[a collision-limit estimate on CCSD(T)//PBE0-D3(BJ)] gas-phase reaction GeMe3(NC4H8) → GeMe3 + NC4H8, NC4H8: pyrrolidino (remark: not checked against measurements): log10 k∞ (s⁻¹), upper bound, 200 °C = -16.0, log10 k∞ (s⁻¹), upper bound, 300 °C = -9.7, log10 k∞ (s⁻¹), upper bound, 400 °C = -5.3
[a collision-limit estimate on ωB97M(2)//PBE0-D3(BJ)] gas-phase reaction SnCl2(OiPr)2 → SnCl(OiPr)2 + Cl (remark: not checked against measurements): log10 k∞ (s⁻¹), upper bound, 200 °C = -22.3, log10 k∞ (s⁻¹), upper bound, 300 °C = -15.3, log10 k∞ (s⁻¹), upper bound, 400 °C = -10.4
[a collision-limit estimate on r²SCAN-D4//PBE0-D3(BJ)] gas-phase reaction MoCl5(NMe3) → MoCl5 + NMe3 (remark: not checked against measurements): log10 k∞ (s⁻¹), upper bound, 200 °C = 9.6, log10 k∞ (s⁻¹), upper bound, 300 °C = 11.2, log10 k∞ (s⁻¹), upper bound, 400 °C = 12.2
[a collision-limit estimate on PBE0-D3(BJ)] gas-phase reaction RhCp(C2H4)2 → RhCp(C2H4) + C2H4 (remark: not checked against measurements): log10 k∞ (s⁻¹), upper bound, 200 °C = -0.7, log10 k∞ (s⁻¹), upper bound, 300 °C = 2.6, log10 k∞ (s⁻¹), upper bound, 400 °C = 4.9
[a collision-limit estimate on r²SCAN-D4//PBE0-D3(BJ)] gas-phase reaction RhBr → Rh + Br (remark: not checked against measurements; spin-orbit coupling is treated only roughly; a ground state's spin is unsure; the program warned about an electronic state): log10 k∞ (s⁻¹), upper bound, 200 °C = -23.4, log10 k∞ (s⁻¹), upper bound, 300 °C = -16.8, log10 k∞ (s⁻¹), upper bound, 400 °C = -12.2
[a collision-limit estimate on PBE0-D3(BJ)] the gas-phase reaction Zr(MeCp)Me3 → Zr(MeCp)Me2 + Me (remark: not checked against measurements): log10 k∞ (s⁻¹), upper bound, 200 °C = -13.8, log10 k∞ (s⁻¹), upper bound, 300 °C = -8.2, log10 k∞ (s⁻¹), upper bound, 400 °C = -4.3
[a collision-limit estimate on CCSD(T)//PBE0-D3(BJ)] gas-phase reaction SnMe3(SiH3) → SnMe2(SiH3) + Me (remark: not checked against measurements): log10 k∞ (s⁻¹), upper bound, 200 °C = -12.8, log10 k∞ (s⁻¹), upper bound, 300 °C = -7.3, log10 k∞ (s⁻¹), upper bound, 400 °C = -3.4
[a collision-limit estimate on ωB97M(2)//PBE0-D3(BJ)] gas-phase reaction BMe3(NHMe2) → BMe3 + HNMe2 (remark: not checked against measurements; at the collision or kT/h limit): log10 k∞ (s⁻¹), upper bound, 400 °C = 13.1
[a collision-limit estimate on CCSD(T)//PBE0-D3(BJ)] gas-phase reaction Ti(OMe)3(OEt) → Ti(OMe)3 + OEt (remark: not checked against measurements): log10 k∞ (s⁻¹), upper bound, 200 °C = -22.9, log10 k∞ (s⁻¹), upper bound, 300 °C = -15.1, log10 k∞ (s⁻¹), upper bound, 400 °C = -9.6
[a collision-limit estimate on PBE0-D3(BJ)] gas-phase reaction [GaH2(OtBu)]2 → 2 GaH2(OtBu) (remark: not checked against measurements): log10 k∞ (s⁻¹), upper bound, 200 °C = -0.9, log10 k∞ (s⁻¹), upper bound, 300 °C = 2.9, log10 k∞ (s⁻¹), upper bound, 400 °C = 5.5
[a collision-limit estimate on CCSD(T)//PBE0-D3(BJ)] gas-phase reaction ReO3(NEt2) → ReO3 + NEt2 (remark: not checked against measurements): log10 k∞ (s⁻¹), upper bound, 200 °C = -19.9, log10 k∞ (s⁻¹), upper bound, 300 °C = -13.0, log10 k∞ (s⁻¹), upper bound, 400 °C = -8.2
[a collision-limit estimate on PBE0-D3(BJ)] gas-phase reaction LiI → Li + I (remark: not checked against measurements): log10 k∞ (s⁻¹), upper bound, 200 °C = -21.4, log10 k∞ (s⁻¹), upper bound, 300 °C = -15.1, log10 k∞ (s⁻¹), upper bound, 400 °C = -10.7
[a collision-limit estimate on ωB97M(2)//PBE0-D3(BJ)] the gas-phase reaction V(NtBu)(NH2)3 → V(NtBu)(NH2)2 + NH2 (remark: not checked against measurements): log10 k∞ (s⁻¹), upper bound, 200 °C = -18.1, log10 k∞ (s⁻¹), upper bound, 300 °C = -11.7, log10 k∞ (s⁻¹), upper bound, 400 °C = -7.1
[a collision-limit estimate on ωB97M(2)//PBE0-D3(BJ)] the gas-phase reaction WCp2H2 → WCp2H + H (remark: not checked against measurements): log10 k∞ (s⁻¹), upper bound, 200 °C = -18.0, log10 k∞ (s⁻¹), upper bound, 300 °C = -11.9, log10 k∞ (s⁻¹), upper bound, 400 °C = -7.6
[a collision-limit estimate on PBE0-D3(BJ)] gas-phase reaction [GaEt]2 → 2 GaEt (remark: not checked against measurements; at the collision or kT/h limit): log10 k∞ (s⁻¹), upper bound, 400 °C = 13.1
[a collision-limit estimate on PBE0-D3(BJ)] gas-phase reaction PtMe2(PMe3)2 → PtMe2(PMe3) + PMe3 (remark: not checked against measurements): log10 k∞ (s⁻¹), upper bound, 200 °C = -1.0, log10 k∞ (s⁻¹), upper bound, 300 °C = 2.7, log10 k∞ (s⁻¹), upper bound, 400 °C = 5.2
[a collision-limit estimate on ωB97M-V//PBE0-D3(BJ)] gas-phase reaction [SrCl2]2 → 2 SrCl2 (remark: not checked against measurements): log10 k∞ (s⁻¹), upper bound, 200 °C = -7.5, log10 k∞ (s⁻¹), upper bound, 300 °C = -3.0, log10 k∞ (s⁻¹), upper bound, 400 °C = 0.2
[a collision-limit estimate on ωB97M(2)//PBE0-D3(BJ)] gas-phase reaction Mn(hfac)2 → Mn(hfac) + hfac, hfac: hexafluoroacetylacetonato (remark: not checked against measurements): log10 k∞ (s⁻¹), upper bound, 200 °C = -30.3, log10 k∞ (s⁻¹), upper bound, 300 °C = -21.2, log10 k∞ (s⁻¹), upper bound, 400 °C = -14.9
[a collision-limit estimate on ωB97M(2)//PBE0-D3(BJ)] gas-phase reaction Si(NEtMe)4 → Si(NEtMe)3 + NEtMe (remark: not checked against measurements): log10 k∞ (s⁻¹), upper bound, 200 °C = -25.2, log10 k∞ (s⁻¹), upper bound, 300 °C = -17.2, log10 k∞ (s⁻¹), upper bound, 400 °C = -11.6
[a collision-limit estimate on ωB97M(2)//PBE0-D3(BJ)] gas-phase reaction SbCl2(NiPr2) → SbCl2 + NiPr2 (remark: not checked against measurements): log10 k∞ (s⁻¹), upper bound, 200 °C = -6.8, log10 k∞ (s⁻¹), upper bound, 300 °C = -2.1, log10 k∞ (s⁻¹), upper bound, 400 °C = 1.2
[a collision-limit estimate on CCSD(T)//PBE0-D3(BJ)] gas-phase reaction BMe2(OEt) → BMe2 + OEt (remark: not checked against measurements): log10 k∞ (s⁻¹), upper bound, 200 °C = -43.3, log10 k∞ (s⁻¹), upper bound, 300 °C = -32.2, log10 k∞ (s⁻¹), upper bound, 400 °C = -24.4
[a collision-limit estimate on r²SCAN-D4//PBE0-D3(BJ)] gas-phase reaction Ge(NMe2)2(OiPr)2 → Ge(NMe2)2(OiPr) + OiPr (remark: not checked against measurements): log10 k∞ (s⁻¹), upper bound, 200 °C = -17.6, log10 k∞ (s⁻¹), upper bound, 300 °C = -10.8, log10 k∞ (s⁻¹), upper bound, 400 °C = -6.0
[a collision-limit estimate on r²SCAN-D4//PBE0-D3(BJ)] gas-phase reaction [AlHMe2]2 → 2 AlHMe2 (remark: not checked against measurements): log10 k∞ (s⁻¹), upper bound, 200 °C = 2.3, log10 k∞ (s⁻¹), upper bound, 300 °C = 5.3, log10 k∞ (s⁻¹), upper bound, 400 °C = 7.3
[a collision-limit estimate on ωB97M(2)//PBE0-D3(BJ)] gas-phase reaction CrO2Br2 → CrO2Br + Br (remark: not checked against measurements): log10 k∞ (s⁻¹), upper bound, 200 °C = -15.7, log10 k∞ (s⁻¹), upper bound, 300 °C = -10.0, log10 k∞ (s⁻¹), upper bound, 400 °C = -6.0
[a collision-limit estimate on CCSD(T)//PBE0-D3(BJ)] the gas-phase reaction Zr(NH2)(NMe2)3 → Zr(NH2)(NMe2)2 + NMe2 (remark: not checked against measurements): log10 k∞ (s⁻¹), upper bound, 200 °C = -21.4, log10 k∞ (s⁻¹), upper bound, 300 °C = -14.3, log10 k∞ (s⁻¹), upper bound, 400 °C = -9.4
[a collision-limit estimate on ωB97M(2)//PBE0-D3(BJ)] gas-phase reaction GeMe3(hmds) → GeMe3 + hmds, hmds: bis(trimethylsilyl)amido (remark: not checked against measurements): log10 k∞ (s⁻¹), upper bound, 200 °C = -21.5, log10 k∞ (s⁻¹), upper bound, 300 °C = -14.1, log10 k∞ (s⁻¹), upper bound, 400 °C = -8.8
[a collision-limit estimate on CCSD(T)//PBE0-D3(BJ)] gas-phase reaction Te(OH)2 → Te(OH) + OH (remark: not checked against measurements): log10 k∞ (s⁻¹), upper bound, 200 °C = -13.5, log10 k∞ (s⁻¹), upper bound, 300 °C = -8.1, log10 k∞ (s⁻¹), upper bound, 400 °C = -4.3
[a collision-limit estimate on CCSD(T)//PBE0-D3(BJ)] gas-phase reaction Sr(Me-amd)2 → Sr(Me-amd) + Me-amd, Me-amd: N,N'-dimethylacetamidinato (remark: not checked against measurements; the program warned about an electronic state): log10 k∞ (s⁻¹), upper bound, 200 °C = -26.4, log10 k∞ (s⁻¹), upper bound, 300 °C = -18.3, log10 k∞ (s⁻¹), upper bound, 400 °C = -12.6
[a collision-limit estimate on ωB97M-V//PBE0-D3(BJ)] gas-phase reaction InCl2(NSi2H6) → InCl2 + NSi2H6, NSi2H6: disilylamido (remark: not checked against measurements): log10 k∞ (s⁻¹), upper bound, 200 °C = -15.2, log10 k∞ (s⁻¹), upper bound, 300 °C = -9.1, log10 k∞ (s⁻¹), upper bound, 400 °C = -4.9
[a collision-limit estimate on PBE0-D3(BJ)] the gas-phase reaction Mo(NtBu)2(StBu)2 → Mo(NtBu)2(StBu) + StBu (remark: not checked against measurements): log10 k∞ (s⁻¹), upper bound, 200 °C = -16.0, log10 k∞ (s⁻¹), upper bound, 300 °C = -9.5, log10 k∞ (s⁻¹), upper bound, 400 °C = -5.0
[a collision-limit estimate on ωB97M-V//PBE0-D3(BJ)] the gas-phase reaction Pb(NMe2) → Pb + NMe2 (remark: not checked against measurements; spin-orbit coupling is treated only roughly): log10 k∞ (s⁻¹), upper bound, 200 °C = 1.2, log10 k∞ (s⁻¹), upper bound, 300 °C = 3.7, log10 k∞ (s⁻¹), upper bound, 400 °C = 5.5
[a collision-limit estimate on PBE0-D3(BJ)] the gas-phase reaction WCl5(SMe2) → WCl5 + Me2S (remark: not checked against measurements; spin-orbit coupling is treated only roughly): log10 k∞ (s⁻¹), upper bound, 200 °C = 7.7, log10 k∞ (s⁻¹), upper bound, 300 °C = 9.5, log10 k∞ (s⁻¹), upper bound, 400 °C = 10.8